Simulation summary

ordered Ga0.6Al0.4As (No. 119); HSE06; calculated minimum vertical band gap: 1.831 eV; vs measured: Ga0.6Al0.4As (alloy, F-43m): band gap = 1.92 eV (film, 296 K, band-edge photoluminescence peak energy, composition by AES)